1. Au3Ta in #139: PET-OMAD-S (machine-learned potential) formation energy -0.05 eV per atom
2. Zr2HfBa3As6 in #12: SevenNet-0 (machine-learned potential) formation energy -1.08 eV per atom
3. AgAuF6 in #149: SevenNet-0 (machine-learned potential) formation energy -1.01 eV per atom
4. Sn2Hg2S3Te in #99: r2SCAN meta-GGA formation energy -0.22 eV per atom